{"compound": "ZrMoB3", "space_group": "#63", "method": "DFT (r2SCAN)", "bulk modulus [GPa]": 274}